First-principles data

HSE06 predicts that a complex of a substitutional zinc impurity and a substitutional sulfur impurity in diamond cubic Si (Fd-3m) (charge +1, spin 1/2, about Cs symmetry, nucleus: S with 3 Si at 2.34 to 2.35 Å and 1 Zn at 2.59 Å, part of the defect, 4.03 Å from the atom with the most spin) (remark: probably depends on the cell's size; the isotropic part lacks core polarization) has a ³³S HFC tensor principal component (smallest in magnitude) of -0.70 MHz, a ³³S principal hyperfine coupling constant of intermediate magnitude of -2.25 MHz and a largest-magnitude principal value of the ³³S hyperfine tensor of -2.51 MHz.
HSE06 gives a complex of scandium at the hafnium position and sulfur at the oxygen position in monoclinic HfO2 (charge 0, spin 1/2, on the O site with 3 Hf at a mean 2.08 Å, about C1 symmetry, nucleus: S with 2 O at 2.35 to 2.62 Å, 1 Sc at 2.41 Å and 3 Hf at 2.44 to 2.85 Å, part of the defect and with the most spin) (remark: this charge is never the stable one; the isotropic part lacks core polarization) a ³³S HFC tensor principal component (smallest in magnitude) of -23.1 MHz, a ³³S principal hyperfine coupling constant of intermediate magnitude of -23.8 MHz and a largest-magnitude principal value of the ³³S hyperfine tensor of 151 MHz.
HSE06 predicts that S on O's site next to a vacancy of Si in α-quartz SiO2 (P3221) (charge +1, spin 1/2, about C1 symmetry, nucleus: S with 2 O at 1.57 to 1.59 Å, part of the defect and with the most spin) (remark: this charge is never the stable one; the isotropic part lacks core polarization) has a ³³S HFC tensor principal component (smallest in magnitude) of 31.1 MHz, a ³³S principal hyperfine coupling constant of intermediate magnitude of 40.1 MHz and a largest-magnitude principal value of the ³³S hyperfine tensor of 240 MHz.